Calculated properties

β-Si3N4(0001) with 6.0 NH2 and 6.0 NH per nm², etch step (*N)2(*NH)SiF + HF(g) → (*N)2SiF2···*NH2 (HF adding across the Si-N back bond (to *NH)), 1.50 nm² cell | RPBE//r2SCAN+rVV10 (remark: not checked against measurements) | adsorption energy before reaction (negative if bound): -0.40 eV | reaction energy (from the separated reactants to the product): 0.76 eV | reaction energy (from the separated reactants to the product, at the best site found): 0.65 eV
Si dangling-bond site (neighbours: two C, one O) near the SiO2-on-3C-SiC(001) interface, 0.8 Å into the 3C-SiC from interface 1, total charge 0, reaction: Si• + H2 → Si-H + H | HSE (remark: one path at one site in one model; may include a change elsewhere in the stack; the products have a lower arrangement; this method missed its lab check) | reverse barrier: 0.04 eV
cubic Y2O3, fluorine-vacancy pair (F(O)–V(O)), charge 0, spin 1/2, about C1 symmetry, nucleus: O with 4 Y at 2.22 to 2.32 Å, 4.41 Å from the atom with the most spin | HSE | isotropic ¹⁷O hyperfine coupling a: -10.2 MHz | axial ¹⁷O hyperfine coupling b (A∥ = a + 2b): -1.81 MHz | quadrupole coupling eQVzz/h of ¹⁷O: -0.79 MHz | field-gradient asymmetry η: 0.54 | net spin on the atom (in its Voronoi cell): 0.034 electrons | net s spin on the atom (in its PAW sphere): 0.001 electrons
hydroxylated m-HfO2(-111) (2.3 terminal OH nm⁻², 2.3 bridging OH nm⁻²), reaction O-H* + Mn(EtCp)2 → O-Mn(EtCp)* + EtCpH (first ligand exchange), 1.31 nm² slab cell | ωB97M-V//r2SCAN+rVV10 (remark: r2SCAN+rVV10 missed its lab check on barriers; a lower path may exist; crowded by its periodic images) | activation barrier (from the adsorbed state): 0.82 eV | reverse barrier (from the adsorbed products): 0.70 eV
the reaction N(CH3)2* → CH3NCH2* + H* on Si-terminated NbSi2(10-12) precovered with 13.7 Si per nm², 1.53 nm² cell | RPBE//rev-vdW-DF2 (remark: the layer has a lower arrangement that the search missed; the surface itself rearranges) | energy of the transition state less that on the clean surface, both relative to the gas: -0.20 eV
reaction Ni(CH2CHCH2)(Cp)* → Ni(CH2CHCH2)* + (Cp)* on Al/Ni-terminated NiAl(110) precovered with 3.0 (Cp) per nm², simulation cell of 1.64 nm² in the surface plane | harmonic transition-state theory on rev-vdW-DF2 (remark: this method missed its lab check on clean surfaces' barriers; the barrier may be too high, as the path starts above the reactants' lowest state; DFT didn't follow the whole path; may be too fast, as any rise to the separated fragments isn't counted) | log10 of the forward rate constant in s⁻¹ (200 °C): -10.4 | log10 of the forward rate constant in s⁻¹ (300 °C): -6.4 | log10 of the forward rate constant in s⁻¹ (400 °C): -3.6 | log10 of the reaction probability per collision from the gas (300 °C, if the layer doesn't block it): -19.3
sphalerite-structure AlN:(In,Y) with 8.33 at.% In and 8.33 at.% Y relative to all cations, cell and ions relaxed to zero stress, single Al40In4Y4N48 SQS cell | HSE06 on r2SCAN+rVV10 geometries (remark: not checked against measurements) | highest filled level relative to the wurtzite phase's (aligned at the anions): -0.13 eV | lowest empty level relative to the wurtzite phase's (aligned at the anions): -0.28 eV
Mg at the (11-24)[1-100] symmetric tilt grain boundary in hcp Ru, segregant areal density 1.55 nm^-2 | GGA-PBEsol (remark: the same calculation in r2SCAN missed its lab check) | segregation energy from its most stable site in bulk Ru (negative if bound) (most stable site): -1.09 eV
wurtzite GaN (P63mc), Mn on Ga's site next to a vacancy of Ga, in its lowest form at each charge | HSE (remark: the spin is unsure; not checked against measurements) | transition level above valence band (0/-1): 1.46 eV | pressure coefficient of the transition level's height above the valence band (0/-1): -4 meV/GPa | pressure coefficient of the transition level's depth below the conduction band (0/-1): 42 meV/GPa
(101) face of alpha-cristobalite SiO2 carrying 4.9 hydroxyls per square nanometre as single silanols, C atom (in a molecule with no bond to the surface; bonded to 2 H and 2 C) of intact adsorbed Si(nPr)(OMe)3, adsorbed at an areal density of 0.61/nm² | HSE06 ΔSCF on r2SCAN+rVV10 geometries (remark: not checked against measurements) | core-level C 1s binding-energy shift (relative to C bonded to 2 H and 2 C in gaseous Si(nPr)(OMe)3): 0.64 eV
Al2Sc (Fd-3m, #227), substrate-free layer, 1.07 nm thick, parallel to the (100) plane, 11 atomic planes, Al termination top and bottom, 300 K, I ∥ the less conductive in-plane <110> axis | RPBE on rescaled r2SCAN geometries (remark: not checked against measurements) | ballistic conductance per width (Fermi level shifted by -0.2 eV): 4.75 G₀/nm | ballistic conductance per width (Fermi level shifted by -0.1 eV): 5.26 G₀/nm | ballistic conductance per width (Fermi level shifted by +0.1 eV): 5.36 G₀/nm | ballistic conductance per width (Fermi level shifted by +0.2 eV): 5.80 G₀/nm
gaseous MoO2Cl2(thf), name: dichlorodioxo(tetrahydrofuran)molybdenum | binary-encounter-Bethe (BEB) theory on Hartree-Fock orbitals with an ωB97M-V threshold (remark: not checked against measurements) | peak total electron-impact ionization cross section: 22.3 Å² | electron energy at the peak of the ionization cross section: 84 eV
hydrogenated a-Si containing 10 atomic percent hydrogen (represented by H12Si108), one Kr atom | r2SCAN on r2SCAN+rVV10 geometries (remark: not checked against measurements; a learned potential made the glass) | solution energy at the lowest site (from the free gas, negative if bound, median over 5 cells): 0.47 eV
amorphous phase of In-Ga-Zn-O with 2:1:3 cation stoichiometry, O atom (bonded to 2 Ga and 1 Zn; 3.23 Å from the defect) at interstitial H (charge +1; as a hydroxyl; nearest metals Ga at 2.4 Å, Zn at 2.6 Å, Zn at 2.7 Å, In at 2.7 Å and Ga at 3.0 Å) | r²SCAN (remark: not checked against measurements; a learned potential made the glass; without the cell's charged background, about 0.2 eV higher per unit of positive charge; with the core hole its sign may differ) | initial-state O 1s binding-energy shift (relative to its element's mean in the defect-free film): -0.40 eV | initial-state O 1s binding-energy shift (relative to the same atom without the defect): -0.14 eV
wurtzite Al0.67Sc0.33N(0001) grown on Mo(110) and capped with W(110), under short-circuit conditions, 8 cation planes thick, ordered alloy with zigzag chains of the rarer cation, bcc Mo and bcc W strained to fit the film, abrupt single-domain model, polarized toward the top interface | r2SCAN+rVV10 (remark: not checked against measurements) | out-of-plane zero-field polarization of the structure in the film's middle (counted from the layered hexagonal structure): 109.4 μC/cm² | electric displacement field in the film's middle: 110.6 μC/cm² | out-of-plane strain in the film's middle (relative to the bulk at the same in-plane lattice): 0.4 % | mean out-of-plane polar cation-anion offset in the bulk: 0.50 Å
amorphous indium-gallium oxide (1:2 In:Ga), H atom (neighbours Ga at 1.59 Å (which has 3 O), Ga at 2.03 Å (4 O); nearest O at 2.39 and 2.66 Å) at an O vacancy holding one H (charge +1; as H on metal; the missing O was bonded to 3 Ga; nearest metals Ga at 1.9 Å, Ga at 1.9 Å, Ga at 2.6 Å, In at 3.2 Å and Ga at 3.3 Å) | r²SCAN (remark: such values missed their lab check, which had only other elements; a learned potential made the glass) | quadrupole coupling C_Q of ²H: 0.081 MHz | field-gradient asymmetry η: 0.11
reaction Rh(cod)(Cp)* → Rh(cod)* + (Cp)* on Rh(111) precovered with 1.3 (Cp) per nm², 1.57 nm² cell, cod: 1,5-cyclooctadiene | harmonic transition-state theory on r2SCAN+rVV10//rev-vdW-DF2 (remark: the same calculation in rev-vdW-DF2 missed its lab check on clean surfaces' barriers; the path may rise further; only an estimate, as no saddle converged; the slab's lower magnetic state isn't used; may be too fast, as any rise to the separated fragments isn't counted) | log10 of the forward rate constant in s⁻¹ (200 °C): 6.5 | log10 of the forward rate constant in s⁻¹ (300 °C): 7.6 | log10 of the forward rate constant in s⁻¹ (400 °C): 8.4
Ir(111) + 1/4 ML O (fcc hollows, 2×2), band of the skeletal bend at CH bonded to two C and Pt (mixed with the skeletal bend at C bonded to three C and Pt; one mode per cell) at the reacting site after the step Pt(MeCp)Me3 → C9H15Pt* + H* (Pt(MeCp)Me3 dissociates at a C-H bond of the ring's methyl), lateral cell size 1.0 nm² | r2SCAN+rVV10 (remark: such values missed their lab check in r2SCAN+rVV10; the product may have lower forms) | harmonic wavenumber: 528 cm-1 | harmonic wavenumber with D in place of H: 475 cm-1
Ta–O bond cleavage in TaO(OH)2-OTaO(OH)2 (a cluster model of Ta2O5) by H3PO4 in aqueous solution, 1 additional explicit water molecule(s), 1 M etchant, pathway starting with coordination of the new group to the metal | ωB97M-V/C-PCM//B3LYP-D4 (remark: this method missed its lab check; the metal has fewer neighbors than in many solids, so may react far more easily than its film; the metal may hold too few waters; ωB97M-V's barriers on metals are below measured ones; forms with a further bridge, which can be much lower, were left out) | Gibbs energy barrier at 25 °C (largest rise from the reactants or any minimum reached first): 79.4 kJ/mol | log10 of the Eyring rate per bond in s⁻¹ (25 °C, 1 mol/L of etchant): -1.1
HfZrO4 (Pc, #7), aluminum-tungsten pair (Al(Zr)–W(Hf)), polar orthorhombic phase, Hf and Zr in alternate (001) planes, charge -3, spin 1, about C1 symmetry, nucleus: Zr with 7 O at 2.04 to 2.29 Å, 3.44 Å from the atom with the most spin | r2SCAN on HSE06 geometries (remark: not checked against measurements) | quadrupole coupling eQVzz/h of ⁹¹Zr: 17.8 MHz
amorphous indium-zinc oxide (1:1 In:Zn), In atom (with a share of the trapped electrons; neighbours O at 2.23, 2.27, 2.29 and 2.31 Å; nearest metal Zn at 2.93 Å; 1.93 Å from the defect) at an O vacancy with one H 2.3 Å away (charge -1; as H on metal; the missing O was bonded to 1 In and 3 Zn; the metals nearest to the vacant site are In at 1.9 Å, Zn at 2.0 Å, Zn at 2.2 Å, Zn at 2.2 Å and In at 3.0 Å) | r²SCAN (remark: such values missed their lab check, which had only other elements; a learned potential made the glass; it may ionize in a larger cell; metals trap two of the electrons, and in HSE06 such forms are almost never as stable as charge +1) | quadrupole coupling C_Q of ¹¹⁵In: -158 MHz | field-gradient asymmetry η: 0.32
O3 adsorption complex on clean Ni(100), molecular adsorbate, areal density 1.04 nm⁻² | r2SCAN+rVV10 (remark: at best metastable, as a reacted form is lower in r2SCAN+rVV10) | shortest bond from adsorbate O to surface Ni: 1.89 Å | largest change in O-O bond length on adsorption: 0.195 Å
amorphous gallium-zinc oxide (1:1 Ga:Zn), O atom (bonded to 2 Ga and 1 Zn; 2.92 Å from the defect) at interstitial H (charge -1; as H on metal; nearest metals Ga at 1.6 Å, Zn at 2.1 Å, Ga at 2.9 Å, Zn at 3.0 Å and Zn at 3.3 Å) | r²SCAN (remark: not checked against measurements; a learned potential made the glass; usually not the lowest form at this charge; without the cell's charged background, about 0.2 eV higher per unit of positive charge; with the core hole its sign may differ) | initial-state O 1s binding-energy shift (relative to its element's mean in the defect-free film): -0.40 eV | initial-state O 1s binding-energy shift (relative to the same atom without the defect): -0.11 eV
gas-phase dissociative ionization e⁻ + BCl2(dmp) → BCl2 + dmp⁺ (rearranged) + 2 e⁻, dmp: 3-dimethylaminopropyl | CCSD(T)//ωB97X-D3(BJ) (remark: not checked against measurements) | thermochemical threshold energy at 0 K: 10.41 eV